Simulation summary

[r2SCAN with a full core hole] low-density amorphous InGaZnO4 (5.53 g/cm³), O atom (neighbours Ga at 1.83 Å (which has 5 O), Zn at 1.96 Å (4 O), Zn at 2.03 Å (4 O), Zn at 2.23 Å (4 O)), pristine, quenched model 5, 1 eV broadening, energies calibrated against the measured ZnO peak (remark: not checked against measurements; a learned potential made the glass): O K-edge absorption intensity at the top of peak 1 of 2 (as a cross section) = 1.09 Mb, O K-edge XAS peak cross-section (peak 2 of 2) = 1.15 Mb